We ran RPBE on the orthorhombic Ga2PtSc(112) surface (Cmcm, orthorhombic) (slab: large) and found that its adsorption energy of C by RPBE is 2.10 eV, its adsorption energy of CO by RPBE is -0.67 eV and its adsorption energy of C less that of CO by RPBE is 2.77 eV. When the monoclinic AsGaRh2(10-1) surface (P21, monoclinic) is calculated with RPBE, the adsorption energy of C by RPBE is 2.69 eV. When the monoclinic BiRh2Te3(110) surface (Pm, monoclinic) is calculated with RPBE, the adsorption energy of C by RPBE is 4.23 eV, the adsorption energy of CH3 by RPBE is 1.02 eV and the adsorption energy of C less that of CH3 by RPBE is 3.21 eV. When the monoclinic Ni10V3Zn(001) surface (C2/m, monoclinic) is calculated with RPBE, the adsorption energy of C by RPBE is 1.76 eV, the adsorption energy of OH by RPBE is -0.06 eV and the adsorption energy of C less that of OH by RPBE is 1.82 eV. We ran RPBE on the orthorhombic Be11Pd13Zn2(010) surface (Cmmm, orthorhombic) and found that its adsorption energy of C by RPBE is 4.90 eV, its adsorption energy of CH3 by RPBE is 1.40 eV and its adsorption energy of C less that of CH3 by RPBE is 3.50 eV. We ran RPBE on the (0001) surface of Pr2Ni17 (P63/mmc) and found that its adsorption energy of C by RPBE is 1.59 eV, its adsorption energy of O by RPBE is -0.76 eV and its adsorption energy of C less that of O by RPBE is 2.36 eV. We ran RPBE on the B2 nickel monoaluminide(110) surface and found that its adsorption energy of C by RPBE is 2.79 eV, its adsorption energy of O by RPBE is -0.42 eV and its adsorption energy of C less that of O by RPBE is 3.21 eV. When the (110) surface of Rh5Bi8 (C2/m) is calculated with RPBE, the adsorption energy of C by RPBE is 3.37 eV.